According to RPBE, N2H4 adsorbed on bare Ni(111) (coverage 1.20 per nm², intact) has a shortest adsorbate–surface N–Ni distance of 2.09 Å.